Simulation summary

RbPaCl6 [R-3] was studied in HSE06, where its calculated least direct gap equals 4.28 eV.
Within HSE06, BO5SiSm [P3_1, no. 144] (remark: 4f levels left out) is found to have a calculated least direct gap of 7.27 eV.
Within r2SCAN+rVV10, BaI4 [C2/m, no. 12] is found to have a calculated least direct gap of 1.91 eV.
Within HSE06, uranyl fluoride [R-3m, no. 166] is found to have a calculated least direct gap of 5.00 eV.
CsPd2Se3 [R-3m] was studied in r2SCAN+rVV10, where its calculated least direct gap equals 0.85 eV.
Cl4GaI [C2/c, no. 15] was studied in HSE06, where its calculated least direct gap equals 3.16 eV.
Within HSE06, AlMg2SbTe2 [Imm2, no. 44] is found to have a calculated least direct gap of 2.71 eV.
Cr2NiS2Se2 [C2/m, no. 12] was studied in HSE06, where its calculated least direct gap equals 1.65 eV.
BrCl2La [P2_1/m, no. 11] was studied in HSE06, where its calculated least direct gap equals 5.15 eV.
K2LiP [Cmcm, no. 63] was studied in HSE06, where its calculated least direct gap equals 1.87 eV.
Within HSE06, LiNSr [Pnma, no. 62] is found to have a calculated least direct gap of 1.67 eV.
Within HSE06, Au2Bi2CuK3 [C2/m, no. 12] is found to have a calculated least direct gap of 1.29 eV.
O6PbSrTi2 [Pmc2_1, no. 26] was studied in HSE06, where its calculated least direct gap equals 3.81 eV.
AlAs2Na3 [Ibam, no. 72] was studied in HSE06, where its calculated least direct gap equals 1.82 eV.
Within r2SCAN+rVV10, ordered As2Te1.5S1.5 [P-1, no. 2] is found to have a calculated least direct gap of 1.44 eV.
cesium cyanate [Ima2, no. 46] was studied in HSE06, where its calculated least direct gap equals 5.99 eV.
CuSScSe [C2/m, no. 12] was studied in HSE06, where its calculated least direct gap equals 1.85 eV, its density equals 4.58 g/cm³ and its energy above competing phases equals 0 meV/atom.
KO6TeV [C2, no. 5] was studied in r²SCAN, where its calculated least direct gap equals 1.73 eV.
Br2S2Sn3 [C2/m, no. 12] was studied in HSE06, where its calculated least direct gap equals 1.72 eV.
Within HSE06, NdO6TaTi [Pmc2_1, no. 26] (remark: 4f levels left out) is found to have a calculated least direct gap of 4.58 eV.
As measured, HgSO4 (Pmn21) has a density of 6.47 g/cm³. Within HSE06+D3, mercuric sulfate [P-42c, no. 112] is found to have a calculated least direct gap of 3.93 eV, a density of 5.20 g/cm³ and an energy above competing phases of 89 meV/atom.
Within HSE06, BCN [P3m1, no. 156] is found to have a calculated least direct gap of 7.55 eV.
Br3FPdTl2 [Amm2, no. 38] was studied in r2SCAN+rVV10, where its calculated least direct gap equals 1.28 eV.
BaF4Pb [P4/mmm, no. 123] was studied in HSE06, where its calculated least direct gap equals 6.39 eV.